Computed values

[RPBE//r2SCAN+rVV10] H-terminated Si(111) (one H per surface Si atom), etch step (*Si)Si(OH)3 + H2O(g) + H2O(g) → *SiH + H2O(g) + Si(OH)4(g) (H2O breaking the last Si-Si back bond, with a second H2O as the proton's relay; once the site has reacted with 2 H2O), supercell cross-section 1.15 nm² (remark: not checked against measurements): energy change on co-adsorbing the two unreacted molecules (negative means bound) = -0.45 eV
[HSE06-D3(BJ)//r2SCAN+rVV10] β-Si3N4(0001) passivated by 6.0 NH2 and 6.0 NH per nm², etch step (*N)SiF3 + HF(g) + NH3(g) → *NH + NH3(g) + SiF4(g) (HF breaking the last Si-N back bond, with NH3 as the proton's relay; once the site has reacted with 2 HF; the site also has a dative bond), 1.50 nm^2 surface supercell (remark: not checked against measurements; the reference surface relaxed to a lower form): total co-adsorption energy of the two molecules in the initial state, negative for binding = -1.24 eV, ΔE (separated reactants → separated products) = -0.46 eV, ΔE from separated reactants to adsorbed products, prior to desorption = -1.80 eV, ΔE_des for both gaseous products = 1.34 eV
[HSE06-D3(BJ)//r2SCAN+rVV10] amorphous SiO2 with 4.1 OH per nm², etch step (*O)3Si(OH) + HF(g) + NH3(g) → (*O)3SiF + H2O(g) + NH3(g) (HF replacing OH, with NH3 as the proton's relay), at a site where one Si atom starts bonded to O at 1.60, O at 1.63, O at 1.64, O at 1.64 Å, 1.45 nm² cell (remark: not checked against measurements; one patch of a glass that a learned potential made; one site of one small amorphous model; the surface is metastable, as it has a lower form): total co-adsorption energy of the two molecules in the initial state, negative for binding = -1.76 eV, ΔE (separated reactants → separated products) = -0.22 eV, ΔE from separated reactants to adsorbed products, prior to desorption = -1.01 eV, ΔE_des for both gaseous products = 0.79 eV